First-principles data

Compound & Symmetry & Theory & Result \\
\hline
Li$_8$Sr & P4/nnc, no. 126 & r2SCAN & volume per atom 25.4 Å^3/atom \\
BaSnN2 & I-42d & HSE06 & calculated minimum direct band gap 2.51 eV \\